Simulation summary

crystal	case	functional	remark	result
gas-phase dissociative ionization e⁻ + IrCp(C4H6) → IrCp + 1,3-C4H6⁺ + 2 e⁻	ligand: butadiene	ωB97M-V//ωB97X-D3(BJ)	not checked against measurements	reaction threshold energy from thermochemistry at 0 K 13.40 eV
amorphous In-Ga-Zn oxide (In:Ga:Zn = 3:1:1)	In atom (bonded to 6 O; 3.13 Å from the defect) at an O vacancy holding two H (charge +2; as one H on metal and a hydroxyl; the missing O was bonded to 1 In and 3 Zn; nearest metals In at 2.0 Å, Zn at 2.1 Å, Zn at 2.3 Å, Zn at 2.8 Å and Zn at 3.1 Å)	r2SCAN meta-GGA	not checked against measurements; a learned potential made the glass; without the cell's charged background, about 0.2 eV higher per unit of positive charge; with the core hole its sign may differ	In 1s binding energy shift without final-state effects, relative to the In average in the defect-free film -0.20 eV; In 1s binding energy shift in the initial-state approximation, relative to the same atom without the defect 0.03 eV
InP (F-43m) at 6.25% Si occupancy of the P site (1.2×10²¹ Si atoms per cm³)	periodic array of neutral dopants, at the undoped r2SCAN+rVV10 lattice, no spin-orbit coupling	r2SCAN meta-GGA	not checked against measurements	penetration of the Fermi level into the valence band 0.227 eV; EC − EF 1.240 eV
bare Co(0001) slab	surface Co atom (bonded to 9 Co, and to F of the adsorbate; level with the adsorbate-free surface's top heavy atom; one of 6 alike) beside reacted ClF3 (split into Cl (on Co) and 3 × F (on Co)), coverage 1.19 per nm²	RPBE ΔSCF on r2SCAN+rVV10 geometries	its lab check passed, but had no case like this; other products may be lower; about the mean of a spin-split line	Co 2p3/2 BE shift from the substrate signal -0.16 eV